Calculated properties

Task: estimate the DD-RSH-CAM result for the La_Nb defect in trigonal NbLiO3 (remark: less sure for a partly filled d or f shell).
Answer: (4+/2+) CTL above the VBM 1.95 eV, (4+/2+) CTL below the CBM 4.34 eV, (2+/2−) CTL above the VBM 2.47 eV and (2+/2−) CTL below the CBM 3.82 eV

Q: What does HSE give for the Ti_Ga defect in β-Ga2O3 (on the 4i site with 6 O neighbours at a mean 2.00 Å) (remark: less sure for a partly filled d or f shell; the host's gap may be too narrow; this method missed its lab check)?
A: The (1+/0) CTL above the VBM is 3.52 eV and the (1+/0) CTL below the CBM is 0.70 eV.

Task: estimate the r²SCAN result for the P_Ga defect in cubic GaP (in its lowest form at each charge) (remark: not checked against measurements).
Answer: (1+/0) CTL above the VBM 1.00 eV, linear pressure coefficient of ε(+1/0) − E_VBM -9 meV/GPa and pressure coefficient of the energy separation from the (+1/0) level up to the CBM -10 meV/GPa

Task: estimate the r²SCAN+rVV10 + SOC result for tellurium atom replacing sulfur in a free-standing 1T-SnS2 monolayer (remark: one charge is never the lowest in HSE06 (negative U); such values missed their lab check).
Answer: (2+/1+) CTL above the VBM -0.11 eV, (2+/1+) CTL below the CBM 2.06 eV, (+2/+1) charge transition level relative to the vacuum level -7.22 eV, (1+/0) CTL above the VBM 0.05 eV, (1+/0) CTL below the CBM 1.91 eV and (+1/0) charge transition level relative to the vacuum level -7.06 eV

Task: estimate the r²SCAN result for nitrogen substituting for oxygen in amorphous indium gallium zinc oxide (In:Ga:Zn = 2:1:1) (at an O site originally bonded to Zn at 1.94 Å, In at 2.12 Å, In at 2.14 Å, In at 2.19 Å) (remark: a learned potential made the glass; not checked against measurements, and a related check on crystals missed; one site in one model).
Answer: (1+/1−) CTL above the VBM 0.53 eV

Task: estimate the DD-RSH-CAM result for the Sc_Si defect in Si2ON2 in Cmc2_1, no. 36 (remark: less sure for a partly filled d or f shell; a lower state may be missing; the host's gap may be too wide; this method missed its lab check).
Answer: (1+/0) CTL above the VBM 1.19 eV, (1+/0) CTL below the CBM 6.92 eV, (0/1−) CTL above the VBM 1.92 eV, (0/1−) CTL below the CBM 6.19 eV, (1−/3−) CTL above the VBM 7.37 eV and (1−/3−) CTL below the CBM 0.74 eV

Task: estimate the DD-RSH-CAM result for interstitial Pd in α-Al2O3 in R-3c (remark: a lower state may be missing; the guest may have taken a host atom's site; less sure for a partly filled d or f shell; the host's gap may be too wide; this method missed its lab check).
Answer: (4+/3+) CTL above the VBM 2.38 eV, (4+/3+) CTL below the CBM 7.60 eV, (3+/2+) CTL above the VBM 3.58 eV and (3+/2+) CTL below the CBM 6.40 eV

Task: estimate the DD-RSH-CAM result for the Al_Te defect in paratellurite (TeO2) (remark: the host's gap may be too wide).
Answer: (1−/3−) CTL above the VBM 3.54 eV and (1−/3−) CTL below the CBM 1.39 eV

Task: estimate the HSE result for the Cu_Hf defect in ordered Hf0.5Zr0.5O2 in P-1, no. 2 (an ordered alloy) (remark: less sure for a partly filled d or f shell; the host's gap may be too narrow; this method missed its lab check).
Answer: (1+/1−) CTL above the VBM 1.35 eV, (1+/1−) CTL below the CBM 4.10 eV, (1−/2−) CTL above the VBM 1.41 eV, (1−/2−) CTL below the CBM 4.04 eV, (2−/3−) CTL above the VBM 4.25 eV and (2−/3−) CTL below the CBM 1.20 eV

Task: estimate the r²SCAN result for oxygen interstitial (O_i) in a-In-Ga-Zn-O with In:Ga:Zn = 3:1:2 (at a site where it rests at charge 0 as a peroxide ion, with O bonded to Zn at 2.16 Å, In at 2.21 Å, In at 2.40 Å, and O bonded to In at 2.12 Å, In at 2.25 Å) (remark: a learned potential made the glass; not checked against measurements, and a related check on crystals missed; one site in one model; includes a lasting rearrangement of the glass).
Answer: (0/2−) CTL above the VBM 0.43 eV

Q: What does PBEsol on r²SCAN geometries give for an excess Ru atom in non-crystalline Nb2O5 (mean over cells' lowest sites) (remark: not checked against measurements; a learned potential made the glass)?
A: The (4+/3+) CTL above the VBM is 1.16 eV and the (3+/2+) CTL above the VBM is 1.45 eV.

Q: What does HISS give for the P_Si defect in alpha-quartz SiO2 in P3_221, no. 154 (net spin 0 μB at charge +1 and 1 μB at charge 0) (remark: one charge is never the lowest (negative U); this method missed its lab check)?
A: The (1+/0) CTL above the VBM is 7.30 eV and the (1+/0) CTL below the CBM is 1.68 eV.